First-principles data

At the GGA-PBEsol level, substitutional Sb on the Ta site (12-fold site) in Ta3B2 in P4/mbm (1 in every 18 substituted) shows an average DOS within approximately ±0.4 eV of the Fermi level of 0.294 states/eV per atom.

According to GGA-PBEsol, the (110) surface of Ba2PN3 in Cmcm (5.5 Å thick) has a surface formation energy of 0.84 J m-2.

At the r²SCAN level, Pb4MgS5 in I4 shows an E_form of -0.84 eV per atom.

At the r²SCAN level, substitutional Sn on the P site in chalcopyrite cadmium germanium diphosphide in I-42d (1 in every 16 substituted) shows a net spin magnetization integrated over the cell of 0.999 μ_B and a largest atomic spin magnetic moment of 0.266 μ_B.

According to GW (G₀W₀@r2SCAN), neutral interstitial Se in ordered PbS0.625Se0.375 in Pmm2 (supercell of 32 atoms) has a calculated largest gap near E_F of 0.642 eV and a calculated gap between the highest occupied and lowest unoccupied levels of 0.642 eV.

According to r²SCAN, the (11-20) surface of Sc2SbSe in P-6m2 (5.9 Å thick) has an avg. NN distance r_NN of 2.730 Å, a distance between the top and bottom atomic planes of the slab of 4.431 Å and a shortest interatomic distance of 2.678 Å.

When GaP (F-43m) is measured, the work function is 4.8 eV. At the rSCAN level, the (001) surface of rock-salt GaP in Fm-3m (7.6 Å film) shows an electron work function of 5.17 eV.

According to EAM (force field), Cu3Ta4 in P6/mmm has a V/N of 15.4 A^3/atom.

At the r²SCAN level, a neutral Mg-on-In antisite in Mg2InN in R-3m (28-atom cell) shows an average DOS within approximately ±0.4 eV of the Fermi level of 0.231 states/eV per atom.

According to r²SCAN, HfPdIn in P31m has a length of lattice vector a of 7.495 Å and a lattice parameter c of 3.523 Å.

According to r2SCAN+D3(BJ), substitutional C on the N site (site 1 of 2) in ZrY5N6 in C2/m (1 in every 18 substituted) has an average DOS within approximately ±0.4 eV of the Fermi level of 0.102 states/eV per atom.

According to r2SCAN+D3(BJ), a freestanding sheet of 2H-niobium(IV) telluride in P63/mmc (2 monolayers) has an avg. NN distance r_NN of 2.797 Å, an out-of-plane distance between the outermost atoms of 10.46 Å and a mean interlayer d-spacing of 6.804 Å.

At the r²SCAN level, Mg4TeS3O16 in P-43m shows a threshold energy for strong absorption (10 per micrometer) of 5.601 eV, a reflectivity at 589 nm of 2.855 %, a refractive index at 589 nm of 1.407, a k (589 nm) of 0.000, a refractive index at 193 nm of 1.423 and a k (193 nm) of 0.001.

According to HSE, substitutional Co on the Cu site in CuAuTiHf in P4mm (with 12.5% cobalt) has an average DOS within approximately ±0.4 eV of the Fermi level of 0.449 states/eV per atom.

At the PET-MAD-S 1.6 (machine-learned potential) level, GaPd8Ge2 in Immm shows an E_form of -0.48 eV per atom.

According to PET-MAD-S 1.6 (machine-learned potential), the (100) surface of Pt7Ag4 in C2/m (8.9 Å film) has a surface formation energy of 1.45 J m-2.